r2SCAN+rVV10 with HSE06 band edges gives Ag2SO4(001) (Fddd)/GeSb2Te4(0001) (R-3m) (remark: this method missed its lab check) a conduction offset (film less substrate) of 1.39 eV.